HSE06 hybrid DFT predicts that interstitial chlorine near the interface between amorphous Al2O3 and the underlying amorphous InGaZnO4 (in InGaZnO4 (amorphous), d = 0.9 Å from interface 1, bonded neighbours 1 Ga + 1 Zn and 1 Ga + 1 Zn in charge states +1 and -1, respectively) (remark: one site in one model; a metastable level; the glass itself may hold the carrier; includes a wider rearrangement of the stack; the defect moves or rebonds away from this site; not converged with the cell's size; this method missed its lab check; includes rebonding) has a vertical CTL (0 → -1) referenced to the VBM of a-InGaZnO4 of 2.61 eV, a lattice relaxation energy following the vertical 0 → -1 transition of 2.04 eV and a configuration-coordinate difference ΔQ between the 0 and -1 charge states of 12.8 amu^½ Å.